crystal & symmetry & case & functional & remark & result \\
\hline
LiMnBi & P4/nmm & - & PBEsol+DMFT & not the ground state & computed band gap 0.00 eV \\
SiSn & Cm & - & r²SCAN & - & lattice constant a 11.70 Å; lattice constant b 4.236 Å; lattice constant c 14.24 Å; density 4.145 g/cm³; mean distance to the nearest neighbour 2.504 Å; β of the conventional cell 91.20 ° \\
NiRu₆Al intermetallic & No. 123 & - & PBEsol & - & computed band gap 0.00 eV \\
BaMg₂O₈P₂ & No. 147 & under biaxial strain of -3% in the (0001) plane & HSE06 & - & electron effective mass 0.51 m_e \\